With one-shot HSE06 on r2SCAN+rVV10 orbitals and geometries, we obtain for a free-standing (001) film of 3 cation layers cut from polar orthorhombic (Pca21) HfO2 (polar axis c, with 1 × (F⁻ added on the positive face and O replaced by F on the negative face) per 26 Å² cell) (remark: not checked against measurements; the k-mesh can miss a band edge) a χ (bulk CBM, P⁺ surface) of 1.39 eV and an electron affinity E_vac − E_C (bulk E_C, surface with negative bound polarization charge) of 2.76 eV.